Computed values

We ran r²SCAN+rVV10 on the reaction O-H* + Ru(tmm)(CO)3 → O-Ru(CO)3(tmm·H)* (Ru(tmm)(CO)3 = tricarbonyl(trimethylenemethane)ruthenium) at a full inhibitor layer of trimethoxy(propyl)silane (bound by Si(nPr)(OMe)3 + H* → SiC5H13O2* + CH4O; 2.8 per nm²), less one molecule per cell, on amorphous SiO2 with 4.1 OH per nm² (1.45 nm² cell) (remark: not checked against measurements; an unconfirmed saddle; one patch of a glass that a learned potential made; the slab has a lower form) and found that its saddle-point energy relative to the isolated reactants is 0.65 eV, its surface reaction barrier starting from the adsorbed state is 1.49 eV and its transition-state energy difference between the inhibited and uninhibited surfaces (inhibited − uninhibited, each at its best site) is 0.48 eV. We ran r²SCAN+rVV10 on the reaction MoCl5 → MoCl4* + Cl* at a full inhibitor layer of aniline (bound by aniline → C6H6N* + ½ H2; 1.9 per nm²), less one molecule per cell, on bare Ru(0001) (1.57 nm² cell) (remark: not checked against measurements; an unconfirmed saddle; other bonds change too) and found that its saddle-point energy relative to the isolated reactants is -6.01 eV, its surface reaction barrier starting from the adsorbed state is 0.18 eV and its transition-state energy difference between the inhibited and uninhibited surfaces (inhibited − uninhibited, each at its best site) is -0.19 eV. We ran rev-vdW-DF2//r²SCAN+rVV10 on the reaction N-[C3H7Cl2Si]* + Hf(NMe2)4 → N-Hf(NMe2)3* + [C3H7Cl2Si]NMe2 (Hf(NMe2)4 = tetrakis(dimethylamido)hafnium) at a full inhibitor layer of trichloro(propyl)silane (bound by Si(nPr)Cl3 + H* → SiC3H7Cl2* + HCl; 2.6 per nm²) on amorphous Si3N4 with surface densities of 4.3 NH2 and 4.3 NH per nm² (slab cell with a surface area of 1.16 nm²) (remark: not checked against measurements; from a constrained structure, not a true saddle; its edge-sharing tetrahedra may be unusually reactive; one patch of a glass that a learned potential made; the slab has a lower form) and found that its saddle-point energy relative to the isolated reactants is 4.95 eV and its surface reaction barrier starting from the adsorbed state is 5.64 eV. When the reaction Mo(NtBu)2(NMe2)2 → Mo(NtBu)(NMe2)2* + NtBu* (Mo(NtBu)2(NMe2)2 = bis(tert-butylimido)bis(dimethylamido)molybdenum) at a full inhibitor layer of acetic acid (bound by AcOH → C2H3O2* + ½ H2; 7.4 per nm²), less one molecule per cell, on clean W(110) (slab cell with a surface area of 1.48 nm²) is calculated with optB88-vdW//r²SCAN+rVV10 (remark: not checked against measurements; a surface atom is drawn up, over an unknown barrier; from a constrained structure, not a true saddle; the inhibitors move aside, over an unknown barrier), the saddle-point energy relative to the isolated reactants is 7.60 eV, the surface reaction barrier starting from the adsorbed state is 8.42 eV and the transition-state energy difference between the inhibited and uninhibited surfaces (inhibited − uninhibited, each at its best site) is 12.10 eV. We ran r²SCAN+rVV10 on the reaction Ru(EtCp)2 → C14H17Ru* + H* (by C-H scission; Ru(EtCp)2 = bis(ethylcyclopentadienyl)ruthenium) at a full inhibitor layer of (dimethylamino)trimethylsilane (bound by SiMe3(NMe2) → SiC5H14N* + ½ H2; 2.0 per nm²), less one molecule per cell, on clean Mo(110) (slab cell with a surface area of 1.54 nm²) (remark: not checked against measurements; an unconfirmed saddle) and found that its saddle-point energy relative to the isolated reactants is -2.40 eV, its surface reaction barrier starting from the adsorbed state is 0.28 eV and its transition-state energy difference between the inhibited and uninhibited surfaces (inhibited − uninhibited, each at its best site) is 0.69 eV.